{"compound": "the aqueous equilibrium [Cd(H2O)7]²⁺ + C6H4O2²⁻ ⇌ [Cd(C6H4O2)(H2O)3] + 4 H2O", "system": "ligand, in any protonation state: catecholate", "method": "r2SCAN-D4/SMD//B3LYP-D4 with no outer waters", "remark": "the same calculation in ωB97M-V/SMD missed its lab check; the method's mean absolute error on like measurements is 8.8 log units", "log10 of the binding constant at 25 °C": 21.1}
{"compound": "gas-phase ion-pair formation e⁻ + ZrMeCl3 → ZrCl3⁺ + CH3⁻ + e⁻", "method": "PBE0-D3(BJ)//ωB97X-D3(BJ)", "remark": "not checked against measurements", "thermochemical threshold energy at 0 K [eV]": 10.84}
{"compound": "pair of neutral Na and Cl atoms in vacuum", "system": "energetically lowest electronic state obtained", "method": "scalar-relativistic r2SCAN", "highest occupied orbital energy (0.9 Å apart) [eV]": -4.58, "highest occupied orbital energy (1 Å apart) [eV]": -4.43, "highest occupied orbital energy (1.1 Å apart) [eV]": -4.34, "highest occupied orbital energy (1.2 Å apart) [eV]": -4.32, "highest occupied orbital energy (1.3 Å apart) [eV]": -4.38, "highest occupied orbital energy (1.4 Å apart) [eV]": -4.59}
{"compound": "bare Ru(0001)", "system": "tetrakis(ethylmethylamido)hafnium adsorbed on a full inhibitor layer of 3-hexyne (bound by hexyne → C6H9* + ½ H2; 3.2 per nm²), 1.57 nm² cell", "method": "transition-state theory on optB88-vdW//r2SCAN+rVV10", "remark": "not checked against measurements; with estimated vibrations", "log10 of the rate constant of molecular desorption in s⁻¹ (150 °C)": 9.1, "log10 of the rate constant of molecular desorption in s⁻¹ (250 °C)": 11.3, "log10 of the rate constant of molecular desorption in s⁻¹ (350 °C)": 12.8}
{"compound": "SiH₄ on the Si-terminated TiSi₂(111) slab (Strukturbericht C54, initial Cl adatom density 10.3 per nm²)", "system": "surface cell area 1.36 nm²", "method": "r2SCAN+rVV10//rev-vdW-DF2", "remark": "the same calculation in rev-vdW-DF2 missed its lab check on clean surfaces; the surface itself rearranges; the layer rearranges into a lower form than its reference; a pose with a barely broken bond is lower; an adsorbed state may be short-lived; the layer has a lower arrangement that the search missed; may include a further rebuilding of the surface", "change in adsorption energy from the clean surface (positive if weaker) [eV]": 0.01}
{"compound": "amorphous In-Ga-Zn oxide (In:Ga:Zn = 4:2:3)", "system": "In atom (neighbours O at 2.12, 2.19, 2.21, 2.24 and 2.30 Å; H at 1.83 Å; nearest metal Ga at 3.14 Å; 1.83 Å from the defect) at interstitial H (charge -1; as H on metal; nearest metals In at 1.8 Å, In at 2.1 Å, Zn at 2.5 Å, Ga at 2.5 Å and Zn at 3.2 Å)", "method": "DFT (r2SCAN)", "remark": "not checked against measurements; a learned potential made the glass; usually not the lowest form at this charge; without the cell's charged background, about 0.2 eV higher per unit of positive charge; with the core hole its sign may differ", "initial-state In 1s binding-energy shift (relative to its element's mean in the defect-free film) [eV]": -0.07, "initial-state In 1s binding-energy shift (relative to the same atom without the defect) [eV]": -0.19}
{"compound": "layer of N adatoms on the Si-terminated (110) surface of Mo₅Si₃", "system": "surface cell area 1.01 nm²", "method": "rev-vdW-DF2", "remark": "the surface itself rearranges", "work function (14.9 per nm²) [eV]": 5.43, "mean Bader charge per adsorbate (14.9 per nm²) [e]": -1.95, "work function (17.9 per nm²) [eV]": 5.71, "mean Bader charge per adsorbate (17.9 per nm²) [e]": -1.84}
{"compound": "gaseous SiMeF", "system": "name: fluoro(methyl)silicon", "method": "binary-encounter-Bethe (BEB) theory on Hartree-Fock orbitals with an ωB97M-V threshold", "remark": "not checked against measurements", "electron-impact ionization rate coefficient (Maxwellian electrons, kT = 2 eV) [m³/s]": 2.8e-16, "electron-impact ionization rate coefficient (Maxwellian electrons, kT = 3 eV) [m³/s]": 1.9e-15, "electron-impact ionization rate coefficient (Maxwellian electrons, kT = 5 eV) [m³/s]": 1e-14, "electron-impact ionization rate coefficient (Maxwellian electrons, kT = 10 eV) [m³/s]": 5e-14}
{"compound": "polar orthorhombic (Pca21) HfO2 with Gd on 12.5% of the cation sites and Nb on 12.5% of the cation sites", "system": "stress-free, one quasi-random Hf24Gd4Nb4O64 cell", "method": "hybrid DFT (HSE06)", "remark": "not checked against measurements", "mean optical permittivity": 4.54}
{"compound": "Mo", "space_group": "Im3̄m", "system": "coherent twin interface on the (112) plane, 2% biaxial compressive strain in the plane", "method": "LDA on r2SCAN geometries", "remark": "not checked against measurements", "fault energy [mJ/m²]": 531}
{"compound": "the reaction CH2C(C)OH* → CHC(C)OH* + H* on Cu(111)", "method": "r2SCAN+rVV10//rev-vdW-DF2", "remark": "not checked against measurements", "reaction energy (each species adsorbed separately) [eV]": 0.39}
{"compound": "gas-phase reaction Mo(cyclo[CH2CHCHCHCHCHCH])(CO)2 + C6H5OH → MoH(cyclo[CH2CHCHCHCHCHCH])(OC6H5)(CO)2", "system": "second reactant: a molecular model of a phenolic hydroxyl; surface modeled: an oxidised carbon mask, or a resist", "method": "ωB97X-D3(BJ)", "Hirshfeld charge on the Mo in the first reactant [e]": 0.37, "H-O distance (reacting bond in the second reactant) [Å]": 0.96, "H-O Mayer bond order (reacting bond in the second reactant)": 0.96}